single Cu adatom at a B-type step on Cu(111) with Sb in every other edge site; r2SCAN+rVV10 (remark: this method missed its lab check on metal adatoms; the added element's arrangement is assumed; one such structure, met by chance); adsorption energy from the free atom, once it has entered or rearranged the surface -3.859 eV
Ir/Ir(111), single adatom at an A-type step with alternating Ir and Mn edge atoms; PBEsol (remark: the same calculation in r2SCAN+rVV10 missed its lab check on metal adatoms; the added element's arrangement is assumed; one such structure, met by chance); adsorption energy from the free atom, once it has entered or rearranged the surface -8.559 eV